Relaxed structures from a DFT study of the etch step (*Ge)2(*GeH)Ge• + SF4(g) → (*Ge)2(*GeH)GeF + SF3(g) (the dangling bond taking F from SF4) on Ge(100)-(2×1), with one H on each dimer atom

They can include metastable forms, forms that only their symmetry keeps from distorting, and reference structures, such as a clean host or a free molecule. Many lattices were held, and may come from another functional. Learned potentials proposed many of the starting structures, and made any amorphous part.

A slab (4 F, 56 Ge, 23 H and 1 S atoms, net moment 1 μB), relaxed in r2SCAN+rVV10 with the first 32 atoms held:
84
Lattice="11.3135 0 0 0 11.3135 0 0 0 27.5" pbc="T T F"
H 3.677 0.849 6.007
H 9.331 0.846 6
H 4.808 1.98 6.007
H 10.467 1.982 6
H 0.846 3.674 6
H 6.505 3.677 6.007
H 1.982 4.811 6
H 7.637 4.808 6.007
H 3.674 6.503 6
H 9.334 6.505 6.007
H 4.811 7.639 6
H 10.465 7.637 6.007
H 0.849 9.334 6.007
H 6.503 9.331 6
H 1.98 10.465 6.007
H 7.639 10.467 6
Ge 2.828 0 6.937
Ge 8.485 0 6.937
Ge 0 2.828 6.937
Ge 5.657 2.828 6.937
Ge 2.828 5.657 6.937
Ge 8.485 5.657 6.937
Ge 0 8.485 6.937
Ge 5.657 8.485 6.937
Ge 1.414 1.414 8.352
Ge 7.071 1.414 8.352
Ge 4.243 4.243 8.352
Ge 9.899 4.243 8.352
Ge 1.414 7.071 8.352
Ge 7.071 7.071 8.352
Ge 4.243 9.899 8.352
Ge 9.899 9.899 8.352
Ge 11.291 0.023 9.764
Ge 2.809 2.85 9.765
Ge 8.51 2.803 9.764
Ge 0.022 5.634 9.76
Ge 5.634 5.68 9.763
Ge 2.847 8.466 9.765
Ge 8.462 8.507 9.764
Ge 5.68 11.294 9.76
Ge 4.241 1.409 11.097
Ge 7.072 4.242 11.09
Ge 9.904 7.074 11.091
Ge 1.414 9.903 11.098
Ge 9.901 1.414 11.269
Ge 1.412 4.242 11.26
Ge 4.244 7.075 11.262
Ge 7.071 9.905 11.259
Ge 5.667 2.822 12.461
Ge 8.493 5.648 12.456
Ge 0 8.488 12.464
Ge 2.833 11.309 12.471
Ge 0.009 2.827 12.731
Ge 2.814 5.671 12.719
Ge 5.646 8.504 12.721
Ge 8.488 11.307 12.73
Ge 1.502 1.333 14.028
Ge 6.987 1.479 14.03
Ge 4.288 4.151 14
Ge 9.834 4.328 14.027
Ge 7.168 7.032 13.991
Ge 1.33 7.161 14.031
Ge 9.983 9.817 14.027
Ge 4.159 9.981 14.044
Ge 6.215 5.109 15.149
Ge 5.13 0.525 15.311
Ge 3.363 2.293 15.304
Ge 7.981 3.332 15.281
Ge 10.785 6.192 15.298
Ge 9.016 7.96 15.299
Ge 2.299 9.014 15.306
Ge 0.532 10.784 15.291
H 2.976 2.71 16.739
H 11.175 5.807 16.743
H 8.605 8.342 16.735
H 0.142 11.174 16.735
H 5.517 0.149 16.756
H 8.303 3.014 16.756
H 2.669 8.628 16.753
F 5.441 7.553 16.928
S 5.384 5.937 17.449
F 6.907 6.093 17.896
F 5.419 4.371 18.054
F 4.876 6.458 18.896

A slab (4 F, 56 Ge, 23 H and 1 S atoms, net moment 1 μB), relaxed in r2SCAN+rVV10 with the first 32 atoms held:
84
Lattice="11.3135 0 0 0 11.3135 0 0 0 27.5" pbc="T T F"
H 3.677 0.849 6.007
H 9.331 0.846 6
H 4.808 1.98 6.007
H 10.467 1.982 6
H 0.846 3.674 6
H 6.505 3.677 6.007
H 1.982 4.811 6
H 7.637 4.808 6.007
H 3.674 6.503 6
H 9.334 6.505 6.007
H 4.811 7.639 6
H 10.465 7.637 6.007
H 0.849 9.334 6.007
H 6.503 9.331 6
H 1.98 10.465 6.007
H 7.639 10.467 6
Ge 2.828 0 6.937
Ge 8.485 0 6.937
Ge 0 2.828 6.937
Ge 5.657 2.828 6.937
Ge 2.828 5.657 6.937
Ge 8.485 5.657 6.937
Ge 0 8.485 6.937
Ge 5.657 8.485 6.937
Ge 1.414 1.414 8.352
Ge 7.071 1.414 8.352
Ge 4.243 4.243 8.352
Ge 9.899 4.243 8.352
Ge 1.414 7.071 8.352
Ge 7.071 7.071 8.352
Ge 4.243 9.899 8.352
Ge 9.899 9.899 8.352
Ge 11.291 0.022 9.761
Ge 8.506 2.806 9.766
Ge 2.809 2.856 9.762
Ge 0.024 5.638 9.762
Ge 5.63 5.679 9.766
Ge 2.848 8.461 9.768
Ge 8.461 8.504 9.761
Ge 5.68 11.29 9.76
Ge 4.242 1.417 11.092
Ge 7.067 4.245 11.1
Ge 9.901 7.068 11.098
Ge 1.411 9.898 11.097
Ge 9.906 1.418 11.262
Ge 1.429 4.259 11.262
Ge 4.236 7.064 11.275
Ge 7.056 9.882 11.255
Ge 2.83 0.001 12.454
Ge 5.656 2.824 12.467
Ge 8.487 5.655 12.465
Ge 11.311 8.486 12.465
Ge 0.022 2.845 12.711
Ge 5.639 8.474 12.743
Ge 8.478 11.296 12.693
Ge 2.827 5.662 12.771
Ge 1.502 1.349 14
Ge 6.998 1.46 13.998
Ge 9.849 4.325 14.007
Ge 7.155 6.998 14.026
Ge 9.962 9.824 14.004
Ge 4.143 9.973 14.02
Ge 4.316 4.137 14.092
Ge 1.318 7.17 14.094
Ge 6.297 5.045 15.244
Ge 5.144 0.497 15.278
Ge 3.37 2.24 15.318
Ge 8.041 3.272 15.258
Ge 10.744 6.198 15.318
Ge 8.998 7.973 15.29
Ge 2.251 9.1 15.313
Ge 0.482 10.841 15.258
F 4.38 7.137 15.655
S 3.178 5.984 16.346
H 5.541 0.1 16.717
H 8.409 2.905 16.71
H 8.596 8.368 16.726
H 0.077 11.265 16.687
H 2.99 2.572 16.77
H 11.077 5.817 16.771
H 2.582 8.819 16.79
F 6.04 5.327 16.965
F 2.087 4.93 17.112
F 3.566 6.565 17.767

A slab (4 F, 56 Ge, 23 H and 1 S atoms, net moment 1 μB), relaxed in r2SCAN+rVV10 with the first 32 atoms held:
84
Lattice="11.3135 0 0 0 11.3135 0 0 0 27.5" pbc="T T F"
H 3.677 0.849 6.007
H 9.331 0.846 6
H 4.808 1.98 6.007
H 10.467 1.982 6
H 0.846 3.674 6
H 6.505 3.677 6.007
H 1.982 4.811 6
H 7.637 4.808 6.007
H 3.674 6.503 6
H 9.334 6.505 6.007
H 4.811 7.639 6
H 10.465 7.637 6.007
H 0.849 9.334 6.007
H 6.503 9.331 6
H 1.98 10.465 6.007
H 7.639 10.467 6
Ge 2.828 0 6.937
Ge 8.485 0 6.937
Ge 0 2.828 6.937
Ge 5.657 2.828 6.937
Ge 2.828 5.657 6.937
Ge 8.485 5.657 6.937
Ge 0 8.485 6.937
Ge 5.657 8.485 6.937
Ge 1.414 1.414 8.352
Ge 7.071 1.414 8.352
Ge 4.243 4.243 8.352
Ge 9.899 4.243 8.352
Ge 1.414 7.071 8.352
Ge 7.071 7.071 8.352
Ge 4.243 9.899 8.352
Ge 9.899 9.899 8.352
Ge 11.29 0.023 9.765
Ge 8.51 2.804 9.762
Ge 2.805 2.852 9.766
Ge 0.021 5.634 9.759
Ge 5.632 5.682 9.763
Ge 2.847 8.467 9.765
Ge 8.463 8.506 9.767
Ge 5.679 11.292 9.758
Ge 4.24 1.407 11.091
Ge 7.072 4.243 11.087
Ge 9.908 7.074 11.095
Ge 1.412 9.901 11.099
Ge 9.899 1.414 11.268
Ge 1.409 4.246 11.262
Ge 4.239 7.074 11.264
Ge 7.069 9.905 11.26
Ge 5.668 2.82 12.449
Ge 8.494 5.645 12.456
Ge 0.007 8.482 12.471
Ge 2.829 11.311 12.469
Ge 0 2.831 12.733
Ge 2.811 5.671 12.725
Ge 5.642 8.504 12.721
Ge 8.485 11.311 12.732
Ge 1.495 1.335 14.024
Ge 6.986 1.488 14.028
Ge 4.293 4.149 13.98
Ge 9.827 4.331 14.036
Ge 7.171 7.033 13.987
Ge 1.334 7.158 14.048
Ge 9.983 9.82 14.023
Ge 4.152 9.981 14.042
Ge 6.194 5.122 15.152
Ge 5.122 0.533 15.296
Ge 3.358 2.303 15.286
Ge 7.963 3.349 15.29
Ge 10.782 6.194 15.307
Ge 9.017 7.965 15.297
Ge 2.292 9.02 15.315
Ge 0.528 10.789 15.289
H 5.507 0.159 16.745
H 2.98 2.717 16.724
F 3.576 5.913 16.702
F 5.226 7.48 16.728
H 8.599 8.349 16.731
H 0.134 11.182 16.731
H 8.286 3.022 16.764
H 11.157 5.807 16.754
H 2.654 8.664 16.769
S 5.136 6.025 17.387
F 6.647 6.301 18.05
F 4.46 6.647 18.722

A slab (4 F, 56 Ge, 23 H and 1 S atoms, net moment 1 μB), relaxed in r2SCAN+rVV10 with the first 32 atoms held:
84
Lattice="11.3135 0 0 0 11.3135 0 0 0 27.5" pbc="T T F"
H 3.677 0.849 6.007
H 9.331 0.846 6
H 4.808 1.98 6.007
H 10.467 1.982 6
H 0.846 3.674 6
H 6.505 3.677 6.007
H 1.982 4.811 6
H 7.637 4.808 6.007
H 3.674 6.503 6
H 9.334 6.505 6.007
H 4.811 7.639 6
H 10.465 7.637 6.007
H 0.849 9.334 6.007
H 6.503 9.331 6
H 1.98 10.465 6.007
H 7.639 10.467 6
Ge 2.828 0 6.937
Ge 8.485 0 6.937
Ge 0 2.828 6.937
Ge 5.657 2.828 6.937
Ge 2.828 5.657 6.937
Ge 8.485 5.657 6.937
Ge 0 8.485 6.937
Ge 5.657 8.485 6.937
Ge 1.414 1.414 8.352
Ge 7.071 1.414 8.352
Ge 4.243 4.243 8.352
Ge 9.899 4.243 8.352
Ge 1.414 7.071 8.352
Ge 7.071 7.071 8.352
Ge 4.243 9.899 8.352
Ge 9.899 9.899 8.352
Ge 11.29 0.024 9.765
Ge 8.511 2.802 9.761
Ge 2.805 2.852 9.766
Ge 0.022 5.634 9.759
Ge 5.632 5.682 9.762
Ge 2.847 8.467 9.764
Ge 8.462 8.508 9.765
Ge 5.679 11.292 9.758
Ge 4.24 1.408 11.092
Ge 7.072 4.242 11.084
Ge 9.909 7.077 11.092
Ge 1.412 9.901 11.098
Ge 9.9 1.415 11.268
Ge 1.409 4.246 11.262
Ge 4.239 7.074 11.263
Ge 7.07 9.906 11.26
Ge 5.668 2.822 12.45
Ge 8.497 5.644 12.449
Ge 0.007 8.484 12.47
Ge 2.83 11.31 12.468
Ge 0.003 2.83 12.732
Ge 2.812 5.672 12.723
Ge 5.644 8.502 12.72
Ge 8.487 11.311 12.731
Ge 1.496 1.333 14.024
Ge 6.988 1.489 14.026
Ge 4.292 4.152 13.985
Ge 9.829 4.332 14.032
Ge 7.177 7.032 13.981
Ge 1.334 7.159 14.046
Ge 9.984 9.819 14.023
Ge 4.154 9.981 14.041
Ge 6.2 5.123 15.148
Ge 5.124 0.534 15.295
Ge 3.358 2.302 15.286
Ge 7.966 3.349 15.286
Ge 10.784 6.194 15.306
Ge 9.019 7.963 15.296
Ge 2.295 9.019 15.314
Ge 0.529 10.787 15.289
H 5.511 0.162 16.744
H 2.983 2.713 16.726
F 5.288 7.502 16.719
H 8.598 8.351 16.728
H 0.136 11.18 16.732
H 8.289 3.023 16.761
H 11.159 5.806 16.752
F 3.666 5.914 16.845
H 2.661 8.657 16.766
S 5.262 6.058 17.412
F 6.819 6.367 17.956
F 4.681 6.707 18.78

A slab (4 F, 56 Ge, 23 H and 1 S atoms, net moment 1 μB), relaxed in r2SCAN+rVV10 with the first 32 atoms held:
84
Lattice="11.3135 0 0 0 11.3135 0 0 0 27.5" pbc="T T F"
H 3.677 0.849 6.007
H 9.331 0.846 6
H 4.808 1.98 6.007
H 10.467 1.982 6
H 0.846 3.674 6
H 6.505 3.677 6.007
H 1.982 4.811 6
H 7.637 4.808 6.007
H 3.674 6.503 6
H 9.334 6.505 6.007
H 4.811 7.639 6
H 10.465 7.637 6.007
H 0.849 9.334 6.007
H 6.503 9.331 6
H 1.98 10.465 6.007
H 7.639 10.467 6
Ge 2.828 0 6.937
Ge 8.485 0 6.937
Ge 0 2.828 6.937
Ge 5.657 2.828 6.937
Ge 2.828 5.657 6.937
Ge 8.485 5.657 6.937
Ge 0 8.485 6.937
Ge 5.657 8.485 6.937
Ge 1.414 1.414 8.352
Ge 7.071 1.414 8.352
Ge 4.243 4.243 8.352
Ge 9.899 4.243 8.352
Ge 1.414 7.071 8.352
Ge 7.071 7.071 8.352
Ge 4.243 9.899 8.352
Ge 9.899 9.899 8.352
Ge 11.291 0.023 9.765
Ge 8.51 2.804 9.763
Ge 2.805 2.853 9.764
Ge 0.02 5.635 9.76
Ge 5.632 5.681 9.763
Ge 2.848 8.466 9.764
Ge 8.462 8.508 9.765
Ge 5.68 11.292 9.759
Ge 4.237 1.408 11.091
Ge 7.071 4.243 11.089
Ge 9.904 7.075 11.093
Ge 1.414 9.902 11.097
Ge 9.9 1.414 11.268
Ge 1.407 4.243 11.26
Ge 4.241 7.075 11.262
Ge 7.07 9.905 11.261
Ge 5.667 2.818 12.452
Ge 8.49 5.65 12.457
Ge 0.003 8.486 12.466
Ge 2.83 11.309 12.468
Ge 0.004 2.826 12.732
Ge 2.811 5.669 12.718
Ge 5.644 8.504 12.721
Ge 8.486 11.31 12.733
Ge 1.497 1.33 14.026
Ge 6.984 1.485 14.031
Ge 4.282 4.142 13.987
Ge 9.826 4.327 14.026
Ge 7.161 7.029 13.997
Ge 1.333 7.159 14.036
Ge 9.985 9.818 14.026
Ge 4.157 9.982 14.04
Ge 6.191 5.117 15.157
Ge 5.123 0.53 15.306
Ge 3.354 2.297 15.299
Ge 7.964 3.349 15.283
Ge 10.783 6.189 15.295
Ge 9.017 7.959 15.292
Ge 2.302 9.013 15.309
Ge 0.533 10.781 15.292
H 5.512 0.148 16.75
H 2.966 2.715 16.731
H 11.155 5.803 16.744
H 8.613 8.339 16.732
H 0.142 11.17 16.736
H 8.295 3.024 16.755
H 2.673 8.641 16.758
F 3.873 5.979 16.859
F 5.483 7.577 16.994
S 5.348 5.96 17.483
F 5.053 4.376 17.961
F 4.773 6.471 18.911

A slab (4 F, 56 Ge, 23 H and 1 S atoms, net moment 1 μB), relaxed in r2SCAN+rVV10 with the first 32 atoms held:
84
Lattice="11.3135 0 0 0 11.3135 0 0 0 27.5" pbc="T T F"
H 3.677 0.849 6.007
H 9.331 0.846 6
H 4.808 1.98 6.007
H 10.467 1.982 6
H 0.846 3.674 6
H 6.505 3.677 6.007
H 1.982 4.811 6
H 7.637 4.808 6.007
H 3.674 6.503 6
H 9.334 6.505 6.007
H 4.811 7.639 6
H 10.465 7.637 6.007
H 0.849 9.334 6.007
H 6.503 9.331 6
H 1.98 10.465 6.007
H 7.639 10.467 6
Ge 2.828 0 6.937
Ge 8.485 0 6.937
Ge 0 2.828 6.937
Ge 5.657 2.828 6.937
Ge 2.828 5.657 6.937
Ge 8.485 5.657 6.937
Ge 0 8.485 6.937
Ge 5.657 8.485 6.937
Ge 1.414 1.414 8.352
Ge 7.071 1.414 8.352
Ge 4.243 4.243 8.352
Ge 9.899 4.243 8.352
Ge 1.414 7.071 8.352
Ge 7.071 7.071 8.352
Ge 4.243 9.899 8.352
Ge 9.899 9.899 8.352
Ge 11.291 0.023 9.765
Ge 2.81 2.848 9.766
Ge 8.509 2.804 9.764
Ge 0.024 5.632 9.758
Ge 5.632 5.681 9.763
Ge 2.848 8.465 9.765
Ge 8.464 8.505 9.766
Ge 5.68 11.292 9.759
Ge 4.242 1.405 11.097
Ge 7.069 4.242 11.091
Ge 9.909 7.071 11.092
Ge 1.415 9.902 11.098
Ge 9.9 1.415 11.267
Ge 1.411 4.242 11.26
Ge 4.241 7.072 11.265
Ge 7.069 9.903 11.259
Ge 5.665 2.821 12.461
Ge 8.494 5.647 12.453
Ge 0.003 8.487 12.465
Ge 2.831 11.307 12.472
Ge 0.006 2.828 12.732
Ge 2.813 5.666 12.723
Ge 5.644 8.502 12.723
Ge 8.485 11.309 12.728
Ge 1.497 1.331 14.027
Ge 6.985 1.479 14.03
Ge 4.287 4.146 14.004
Ge 9.829 4.327 14.028
Ge 7.169 7.03 13.986
Ge 1.331 7.161 14.035
Ge 9.981 9.819 14.023
Ge 4.156 9.976 14.047
Ge 6.214 5.111 15.146
Ge 5.129 0.521 15.309
Ge 3.359 2.285 15.303
Ge 7.977 3.333 15.287
Ge 10.779 6.194 15.296
Ge 9.013 7.963 15.296
Ge 2.293 9.019 15.312
Ge 0.526 10.786 15.29
F 5.292 7.664 16.637
H 2.978 2.689 16.744
H 11.158 5.807 16.743
H 8.606 8.346 16.733
H 0.134 11.176 16.734
H 5.517 0.148 16.756
H 8.302 3.014 16.762
H 2.651 8.649 16.765
S 5.273 6.105 17.34
F 6.77 6.377 17.814
F 5.346 4.626 18.118
F 4.69 6.769 18.697
